Within r²SCAN, an In atom (neighbours O at 2.10, 2.13, 2.15, 2.21 and 2.38 Å; nearest metal Zn at 3.00 Å; 2.2 Å from the defect) at an O vacancy (charge +1; the missing O was bonded to 1 In and 2 Zn; nearest metals Zn at 1.7 Å, Zn at 2.2 Å, In at 2.2 Å, Zn at 2.8 Å and In at 3.2 Å) in amorphous In-Ga-Zn oxide (In:Ga:Zn = 1:1:2) (remark: a learned potential made the glass; it may ionize in a larger cell; this form is never the stable one in HSE06) is found to have an atomic s spin population ρ_s in the PAW sphere of 0.023 electrons, a p spin population ρ_p inside the atom's PAW sphere of 0.015 electrons and a d-projected spin population within the atomic PAW sphere of 0.006 electrons.
Within LAK on r²SCAN geometries, a Zn atom (neighbours O at 1.88, 2.03, 2.03 and 2.06 Å; H at 2.00 Å; nearest metal Ga at 2.78 Å; 2.0 Å from the defect) at interstitial H (charge 0; as H on metal; nearest metals Zn at 1.7 Å, Zn at 2.0 Å, Ga at 3.0 Å, Ga at 3.1 Å and Ga at 3.1 Å) in gallium zinc oxide (amorphous, 1 Ga per 1 Zn) (remark: a learned potential made the glass; this form is never the stable one in HSE06) is found to have an atomic s spin population ρ_s in the PAW sphere of -0.008 electrons, a p spin population ρ_p inside the atom's PAW sphere of -0.004 electrons and a d-projected spin population within the atomic PAW sphere of 0.053 electrons.
An O atom (neighbours Ga at 1.79 Å (which has 3 O), Zn at 1.94 Å (4 O), Zn at 1.96 Å (4 O); 3.13 Å from the defect) at an O vacancy (charge +1; the missing O was bonded to 1 Ga and 2 Zn; nearest metals Ga at 1.9 Å, Zn at 2.2 Å, Zn at 2.3 Å, Zn at 3.3 Å and Zn at 3.4 Å) in amorphous Ga-Zn oxide (Ga:Zn = 1:2) was studied in HSE06 on r²SCAN geometries (remark: a learned potential made the glass; this form is never the stable one in HSE06), where its atomic s spin population ρ_s in the PAW sphere equals 0.005 electrons and its p spin population ρ_p inside the atom's PAW sphere equals 0.043 electrons.
Within LAK on r²SCAN geometries, an O atom (neighbours Ga at 1.96 Å (which has 3 O), Zn at 1.97 Å (4 O), Ga at 2.03 Å (5 O), In at 2.19 Å (5 O); 2.45 Å from the defect) at an O vacancy (charge +1; the missing O was bonded to 1 In and 2 Ga; nearest metals Ga at 1.8 Å, In at 2.3 Å, Ga at 2.6 Å, Ga at 3.4 Å and Ga at 3.8 Å) in non-crystalline In–Ga–Zn oxide with [In]:[Ga]:[Zn] = 2:3:1 (remark: a learned potential made the glass; this form is never the stable one in HSE06) is found to have an atomic s spin population ρ_s in the PAW sphere of 0.016 electrons and a p spin population ρ_p inside the atom's PAW sphere of 0.070 electrons.
Within LAK on r²SCAN geometries, an H atom (neighbours Ga at 1.67 Å (which has 4 O), Ga at 1.94 Å (4 O); nearest O at 2.43 and 2.52 Å) at an O vacancy holding two H (charge +1; as one H on metal and a hydroxyl; the missing O was bonded to 3 Ga; nearest metals Ga at 1.8 Å, Ga at 1.9 Å, Ga at 2.3 Å, Zn at 2.8 Å and Ga at 3.0 Å) in amorphous Ga-Zn oxide (Ga:Zn = 5:1) (remark: a learned potential made the glass; this form is never the stable one in HSE06) is found to have an atomic s spin population ρ_s in the PAW sphere of 0.005 electrons.
Within r²SCAN, an O atom (neighbours Ga at 1.90 Å (which has 3 O), Zn at 1.97 Å (5 O), Ga at 2.02 Å (4 O), In at 2.19 Å (6 O); 3.03 Å from the defect) at an O vacancy (charge +1; the missing O was bonded to 2 In and 1 Ga; nearest metals Ga at 1.8 Å, In at 2.0 Å, In at 2.5 Å, Ga at 3.5 Å and In at 3.5 Å) in amorphous InGaZnO₄ quenched at 270 K/ps (remark: a learned potential made the glass; this form is never the stable one in HSE06) is found to have an atomic s spin population ρ_s in the PAW sphere of 0.005 electrons and a p spin population ρ_p inside the atom's PAW sphere of 0.043 electrons.
A Zn atom (neighbours O at 1.92, 1.97, 2.05 and 2.08 Å; nearest metal Zn at 2.87 Å; 4.37 Å from the defect) at an O vacancy (charge +1; the missing O was bonded to 4 Zn; nearest metals Zn at 2.0 Å, Zn at 2.0 Å, Zn at 2.1 Å, Zn at 2.2 Å and Zn at 2.8 Å) in gallium zinc oxide (amorphous, 1 Ga per 5 Zn) was studied in LAK on r²SCAN geometries (remark: a learned potential made the glass; it may ionize in a larger cell; this form is never the stable one in HSE06), where its atomic s spin population ρ_s in the PAW sphere equals 0.005 electrons, its p spin population ρ_p inside the atom's PAW sphere equals 0.002 electrons and its d-projected spin population within the atomic PAW sphere equals 0.000 electrons.
An In atom (neighbours O at 2.04, 2.08, 2.19 and 2.20 Å; nearest metal Zn at 3.01 Å; 1.9 Å from the defect) with the most spin in its sphere at an O vacancy (charge +1; the missing O was bonded to 4 In; nearest metals In at 1.9 Å, In at 2.2 Å, In at 2.3 Å, In at 2.4 Å and Ga at 3.4 Å) in non-crystalline In–Ga–Zn oxide with [In]:[Ga]:[Zn] = 3:1:2 was studied in LAK on r²SCAN geometries (remark: a learned potential made the glass; it may ionize in a larger cell), where its atomic s spin population ρ_s in the PAW sphere equals 0.093 electrons, its p spin population ρ_p inside the atom's PAW sphere equals 0.079 electrons and its d-projected spin population within the atomic PAW sphere equals 0.006 electrons.